Calculated properties

- wurtzite GaAs (P63mc), +6.75% shear strain between [0001] and [11-20]: PBEsol energy relative to the unstrained cell 11.01 meV/atom, shear stress 2.289 GPa
- wurtzite CdS, +1% uniaxial strain along [0001]: PBEsol energy relative to the unstrained cell 0.509 meV/atom, uniaxial stress, positive in tension 0.668 GPa
- tetragonal Al3P2As (I-4m2, tetragonal), +2% biaxial strain in the (001) plane: LDA energy relative to the unstrained cell 6.149 meV/atom, mean in-plane stress, positive in tension 2.329 GPa
- CrGe (P213), +1.5% biaxial strain in the (001) plane: HSE06 (remark: doubtful) energy relative to the unstrained cell 1.063 meV/atom, mean in-plane stress, positive in tension 1.112 GPa
- B20 RuGe, +1.5% biaxial strain in the (111) plane: PBEsol energy relative to the unstrained cell 7.626 meV/atom, mean in-plane stress, positive in tension 5.651 GPa
- rhombohedral La3FeBi (R3m, rhombohedral), -1% biaxial strain in the (0001) plane: MACE-MPA-0 (machine-learned potential) energy relative to the unstrained cell 1.807 meV/atom, mean in-plane stress, positive in tension -0.980 GPa
- cubic La6LuScO2 (Fm-3m, cubic), +1% biaxial strain in the (001) plane: MACE-MPA-0 (machine-learned potential) energy relative to the unstrained cell 1.309 meV/atom, mean in-plane stress, positive in tension 0.758 GPa
- MgZr3 (I4/mmm), -1.5% biaxial strain in the (001) plane: EAM (force field) energy relative to the unstrained cell 2.918 meV/atom, mean in-plane stress, positive in tension -1.407 GPa
- monoclinic ZnCdSn3O8 (Cm, monoclinic), +1.5% uniaxial strain along [010], other dimensions held: PET-MAD-S 1.6 (machine-learned potential) energy relative to the unstrained cell 2.461 meV/atom, uniaxial stress, positive in tension 4.056 GPa
- C40 CrSi2, +1.5% uniaxial strain along [11-20]: r2SCAN energy relative to the unstrained cell 3.280 meV/atom, uniaxial stress, positive in tension 5.955 GPa
- rhombohedral RbK2LaBr6 (R3, rhombohedral), -1% biaxial strain in the (0001) plane: MACE-MPA-0+D3(BJ) (machine-learned potential) energy relative to the unstrained cell 0.486 meV/atom, mean in-plane stress, positive in tension -0.177 GPa
- monoclinic MgAg2Al2 (C2/m, monoclinic), +3.6% biaxial strain in the (001) plane: PET-MAD-S 1.6 (machine-learned potential) energy relative to the unstrained cell 18.32 meV/atom, mean in-plane stress, positive in tension 4.598 GPa
- MoAlB4 (P6/mmm), -2.4% uniaxial strain along [1-100], other dimensions held: PET-OMat-S (machine-learned potential) energy relative to the unstrained cell 9.743 meV/atom, uniaxial stress, positive in tension -15.83 GPa
- monoclinic ordered InP0.2As0.4Sb0.4 (C2/m, monoclinic), +2.25% shear strain between [001] and [010]: PET-MAD-S 1.6 (machine-learned potential) energy relative to the unstrained cell 1.283 meV/atom, shear stress 0.747 GPa
- orthorhombic AgCNS, -3% biaxial strain in the (001) plane: TM (remark: doubtful: it relaxed to a cell whose proportions differ from the given one's by over 8%) energy relative to the unstrained cell 4.636 meV/atom, mean in-plane stress, positive in tension -1.118 GPa
- wurtzite InP (P6_3mc, hexagonal), -0.75% uniaxial strain along [1-100]: GFN1-xTB (tight binding) energy relative to the unstrained cell 0.343 meV/atom, uniaxial stress, positive in tension -0.545 GPa